{"formula": "Rh₆Lu₂YCa₃", "sg": "Cmmm", "xc": "HSE", "density of states within about 0.4 eV of the Fermi energy [states/eV per atom]": 0.268, "ω_max(Γ) of the simulation cell [cm^-1]": 242.7, "ΔE_mix vs. P4/mmm CaYRh₂ and P4/mmm CaLuRh₂ [meV/atom]": 0.955}
{"formula": "ZrHfCoFeMn₂Si₄", "sg": "P2", "xc": "r²SCAN", "density of states within about 0.4 eV of the Fermi energy [states/eV per atom]": 0.512, "spin polarization around the Fermi energy [%]": 4.34, "ω_max(Γ) of the simulation cell [cm^-1]": 510.2, "maximum local spin moment [μB]": 2.943, "ΔE_mix vs. C222 Mn₂Fe₂HfZrSi₄ and C222 Mn₂Co₂HfZrSi₄ [meV/atom]": -34.35}
{"formula": "Ge₃As₄", "sg": "Fd-3m", "xc": "HSE", "density of states within about 0.4 eV of the Fermi energy [states/eV per atom]": 0.458, "ω_max(Γ) of the simulation cell [cm^-1]": 227.7}
{"formula": "Ga₂CoFe", "sg": "C2/m", "xc": "HSE", "remark": "doubtful: it relaxed to a cell whose proportions differ from the given one's by over 8%", "density of states within about 0.4 eV of the Fermi energy [states/eV per atom]": 0.265, "spin polarization around the Fermi energy [%]": -28.63, "maximum local spin moment [μB]": 2.786}
{"formula": "Al₂AuPt₃Mg₄", "sg": "C2", "xc": "optB88-vdW", "density of states within about 0.4 eV of the Fermi energy [states/eV per atom]": 0.315}
{"formula": "PdNiNb₂Hf₂", "sg": "P4mm", "xc": "WC", "density of states within about 0.4 eV of the Fermi energy [states/eV per atom]": 0.807}
{"formula": "Pb₅Si₃", "sg": "Amm2", "xc": "r2SCAN+SOC", "density of states within about 0.4 eV of the Fermi energy [states/eV per atom]": 0.392}
{"formula": "ZrY₂C₃", "sg": "C2/m", "xc": "LDA", "density of states within about 0.4 eV of the Fermi energy [states/eV per atom]": 0.636}
{"formula": "Li2Ni4AsP3", "sg": "Amm2", "xc": "LDA", "density of states within about 0.4 eV of the Fermi energy [states/eV per atom]": 0.516}
{"formula": "Sn₅GeSi₂C₂", "sg": "Cm", "xc": "r²SCAN", "density of states within about 0.4 eV of the Fermi energy [states/eV per atom]": 0.073, "ω_max(Γ) of the simulation cell [cm^-1]": 604.4, "ΔE_mix vs. Imm2 Sn₅GeSi₄ and Imm2 Sn₅GeC₄ [meV/atom]": 69.41}
{"formula": "NaCl-type CdSe", "xc": "vdW-DF-cx", "density of states within about 0.4 eV of the Fermi energy [states/eV per atom]": 0.318}
{"formula": "GeGa₄STe₆", "sg": "P-3m1", "xc": "LDA", "density of states within about 0.4 eV of the Fermi energy [states/eV per atom]": 0.439}